Q: What does HSE06 give for the Rh<sub>C</sub> defect in 4H-silicon carbide (No. 186) (4H polytype, quasi-cubic (k) C site, charge -1, Rh relaxed off the site) (remark: from a small supercell, whose images affect the defect strongly)?
A: The smallest eigenvalue of the on-site force-constant matrix of Rh is 19.6 eV/Å², the intermediate principal on-site spring constant k<sub>mid</sub> of rhodium is 20.2 eV/Å² and the on-site spring constant k<sub>max</sub> of rhodium in the direction of greatest stiffness is 28.5 eV/Å².